{"formula": "ScHfTi2As2", "sg": "I4mm, tetragonal", "xc": "r2SCAN", "⟨q_Bader⟩(Sc) [e]": 1.47, "⟨q_Bader⟩(Hf) [e]": 1.17, "⟨q_Bader⟩(Ti) [e]": 0.69, "⟨q_Bader⟩(As) [e]": -2.02}